skutterudite LaRu<sub>4</sub>Sb<sub>12</sub> (110), terminated by half a layer of Sb, with Sb beneath and, on the other side, terminated by half a layer of Sb, with Ru<sub>2</sub>Sb<sub>2</sub> beneath
functional: r²SCAN
average surface energy: 1.07 J m⁻²
mean tensile surface stress τ (in-plane average): 0.4 N/m

AuGeP (110) (C2, no. 5), P-terminated, with Au beneath and, on the other side, Ge-terminated, with Au beneath
functional: r²SCAN
average surface energy: 1.13 J m⁻²
mean tensile surface stress τ (in-plane average): 0.2 N/m

L12 Ni<sub>3</sub>Ge (100), NiGe-terminated, with 2 Ni beneath and, on the other side, terminated by 2 Ni, with NiGe beneath
functional: r²SCAN
average surface energy: 2.34 J m⁻²
mean tensile surface stress τ (in-plane average): 1.6 N/m

AgCr<sub>2</sub>S<sub>4</sub> (111) (Fd-3m, no. 227), Cr-terminated, with Ag beneath and, on the other side, Ag-terminated, with 3 S beneath
functional: r²SCAN
average surface energy: 0.87 J m⁻²
mean tensile surface stress τ (in-plane average): -0.3 N/m

SrGa<sub>2</sub>S<sub>4</sub> (010) (Fddd, no. 70), S-terminated, with 2 Sr beneath and, on the other side, S-terminated, with Ga beneath
functional: r²SCAN
average surface energy: 0.62 J m⁻²
occupied surface-state energy referenced to the valence band top: 0.46 eV
mean tensile surface stress τ (in-plane average): 0.2 N/m

RbLi₆(BO₃)₂F(010) (Pnma, no. 62), Li termination above O and, on the other side, RbF termination above Li
functional: r²SCAN
average surface energy: 0.36 J m⁻²
mean tensile surface stress τ (in-plane average): 0.3 N/m

Sr<sub>2</sub>TmReO<sub>6</sub> (311) (Fm-3m, no. 225), terminated by SrO (out of SrO<sub>2</sub>), with O beneath and, on the other side, terminated by O (out of SrO<sub>2</sub>), with Re beneath
functional: r²SCAN
average surface energy: 1.29 J m⁻²
mean tensile surface stress τ (in-plane average): 0.9 N/m

SrRu3O9 (P21/m), (001) surface, ending in half a plane of O over Ru2O2 and, on the other side, ending in half a plane of O over 2 O and Ru2O
functional: r²SCAN
average surface energy: 0.84 J m⁻²
mean tensile surface stress τ (in-plane average): -1.1 N/m

WRu<sub>3</sub> (010) (Pmm2, no. 25), WRu-terminated, with 2 Ru beneath and, on the other side, terminated by 2 Ru, with WRu beneath
functional: r²SCAN
average surface energy: 2.65 J m⁻²
mean tensile surface stress τ (in-plane average): 3.0 N/m

La<sub>5</sub>Mo<sub>2</sub>O<sub>12</sub> (010) (P1, no. 1), terminated by 2 La, with 4 O beneath
functional: r²SCAN+U
average surface energy: 1.18 J m⁻²
mean tensile surface stress τ (in-plane average): 0.3 N/m

Ba<sub>7</sub>TeSe<sub>5</sub> (010) (Cmcm, no. 63), terminated by 2 Ba, with 2 Se beneath and, on the other side, terminated by 2 Ba, with 2 Ba and Te beneath
functional: r²SCAN+rVV10
average surface energy: 0.80 J m⁻²
mean tensile surface stress τ (in-plane average): -0.4 N/m

ordered Hf<sub>0.5</sub>Zr<sub>2</sub>Ti<sub>0.5</sub>Si<sub>2</sub> (110) (P4/m, no. 83), terminated by half a layer of Si, with Zr beneath and, on the other side, terminated by half a layer of Si, with Zr<sub>2</sub>Si<sub>2</sub> beneath
functional: r²SCAN
average surface energy: 2.24 J m⁻²
mean tensile surface stress τ (in-plane average): 1.8 N/m

Ba<sub>3</sub>Cu<sub>2</sub>As<sub>4</sub> (100) (C2/m, no. 12), As-terminated, with Cu beneath and, on the other side, Ba-terminated, with As beneath
functional: r²SCAN+rVV10
average surface energy: 0.96 J m⁻²
mean tensile surface stress τ (in-plane average): 0.6 N/m

B2 VTc (100), V-terminated, with Tc beneath and, on the other side, Tc-terminated, with V beneath
functional: r²SCAN
average surface energy: 3.61 J m⁻²
mean tensile surface stress τ (in-plane average): 2.1 N/m

Sr<sub>2</sub>Ni(PO<sub>4</sub>)<sub>2</sub> (100) (P2<sub>1</sub>/c, no. 14), SrO-terminated, with O beneath and, on the other side, O-terminated, with Sr beneath
functional: r²SCAN+U
average surface energy: 0.80 J m⁻²
occupied surface-state energy referenced to the valence band top: 0.24 eV
depth of empty surface states below the conduction band minimum: 0.52 eV
mean tensile surface stress τ (in-plane average): -0.2 N/m

Ca6Sn2Ge (P-62m), (11-21) surface, ending in half a plane of Sn over CaGe and, on the other side, ending in half a plane of Sn over 2 Ca
functional: r²SCAN
average surface energy: 0.80 J m⁻²
mean tensile surface stress τ (in-plane average): 0.5 N/m

Li<sub>4</sub>Ba (10-10) (P6<sub>3</sub>/mmc, no. 194), terminated by 2 Ba, with 2 Ba beneath and, on the other side, terminated by 4 Li, with Li beneath
functional: r²SCAN
average surface energy: 0.45 J m⁻²
mean tensile surface stress τ (in-plane average): 0.2 N/m

CaIr<sub>3</sub>Si<sub>7</sub> (10-11) (R-3c, no. 167), IrSi-terminated, with Ca beneath and, on the other side, Si-terminated, with Si and IrSi beneath
functional: r²SCAN
average surface energy: 1.72 J m⁻²
mean tensile surface stress τ (in-plane average): 0.7 N/m

Th<sub>2</sub>Ga (110) (I4/mcm, no. 140), terminated by 2 Th, with Th beneath and, on the other side, Th-terminated, with 2 Ga beneath
functional: r²SCAN
average surface energy: 1.37 J m⁻²
mean tensile surface stress τ (in-plane average): 1.6 N/m

Ir5Sn7 (I4mm), (101) surface, ending in 2 Sn over Ir
functional: r²SCAN
average surface energy: 1.27 J m⁻²
mean tensile surface stress τ (in-plane average): 0.1 N/m

Cu<sub>3</sub>Cr<sub>8</sub>SnS<sub>16</sub> (10-14) (R3m, no. 160), terminated by half a layer of Cr<sub>4</sub>S<sub>8</sub>, with CuSn, Cr<sub>4</sub>S<sub>8</sub> and 2 Cu beneath and, on the other side, terminated by half a layer of Cr<sub>4</sub>S<sub>8</sub>, with 2 Cu, Cr<sub>4</sub>S<sub>8</sub> and CuSn beneath
functional: r²SCAN
average surface energy: 0.67 J m⁻²
mean tensile surface stress τ (in-plane average): 0.9 N/m

Ag3P11 (Cm), (20-1) surface, ending in Ag over P and, on the other side, ending in 2 P over Ag
functional: r²SCAN
average surface energy: 0.69 J m⁻²
mean tensile surface stress τ (in-plane average): 0.4 N/m

SrPdAu<sub>4</sub> (10-11) (P-6m2, no. 187), terminated by half a layer of Pd, with Au beneath and, on the other side, terminated by half a layer of Pd, with SrAu<sub>2</sub> beneath
functional: r²SCAN
average surface energy: 1.04 J m⁻²
mean tensile surface stress τ (in-plane average): 1.0 N/m

NbRhSi (100) (Pnma, no. 62), terminated by half a layer of Nb, with Nb beneath and, on the other side, terminated by half a layer of Nb, with Rh beneath
functional: r²SCAN
average surface energy: 2.96 J m⁻²
mean tensile surface stress τ (in-plane average): 1.4 N/m